- bare RuAl(110), surface Ru atom (bonded to 6 Al and 4 Ru, and to Zn of the adsorbate; level with the adsorbate-free surface's top heavy atom; one of 2 alike) beside reacted ZnEt2 (split into C2H5Zn (on Ru) and C2H5 (on Ru)), coverage 1.00 per nm²: r2SCAN ΔSCF on r2SCAN+rVV10 geometries (remark: its lab check passed, but had no case like this; other products may be lower) binding energy offset of the ruthenium 3d5/2 photoemission peak from the substrate's own peak -0.14 eV, Ru 3d5/2 initial-state shift vs. the substrate line -0.06 eV, final-state term of ΔE_B(Ru 3d5/2) relative to the substrate peak -0.08 eV